When the (041) face of YIn15Sb16 (Cm) is calculated with r2SCAN+rVV10, the surface energy is 0.5 J m-2.
We ran r2SCAN meta-GGA on the (111) surface of W3MnB4 (Pmm2) and found that its surface energy is 2.5 J m-2.
When the (10-10) face of SrMg5 (P63/mmc) is calculated with r2SCAN meta-GGA, the surface energy is 0.7 J m-2.
We ran r2SCAN meta-GGA on the (211) face of ZrNbTc2 (Fm-3m) and found that its surface energy is 2.8 J m-2.